We ran r2SCAN on HSE06 geometries on a defect pair of a substitutional Sn impurity at the Hf site and an O self-interstitial in monoclinic hafnium(IV) oxide (charge -1, spin 1/2, about C1 symmetry, nucleus: Hf with 8 O at 2.05 to 2.33 Å, 2.18 Å from the atom with the most spin) (remark: this charge is never the stable one; the isotropic part lacks core polarization) and found that its A<sub>iso</sub>(¹⁷⁷Hf) is -19.3 MHz and its dipolar ¹⁷⁷Hf hyperfine coupling constant T (A∥ = a<sub>iso</sub> + 2T) is -0.64 MHz.